Ti substituting for Si at the (113) twin boundary in C54 TiSi2, 1.4 solute atoms nm⁻², cell setting with a shortest and c longest by RPBE (remark: not checked against measurements) → energy of segregation from the same kind of site in bulk TiSi2 to the most stable site (negative if bound) -1.69 eV